Computed values

r2SCAN+rVV10 predicts that HfInRbCl6 [P-31c, #163] has an energy above the ground-state hull of 71 meV per atom, a cohesive energy of 3.97 eV atom⁻¹, a density of 3.48 g/cm3 and a spin-orbit-corrected formation energy per atom of -1.961 eV atom⁻¹.